1. ZrCrAlC (#187): HSE06 density of states within about 0.4 eV of the Fermi level 0.274 states/eV per atom, spin polarisation near the Fermi level 2.72 %, largest spin moment on one atom 2.337 μB
2. Hf2Ge (I4/mcm): WC density of states within about 0.4 eV of the Fermi level 0.446 states/eV per atom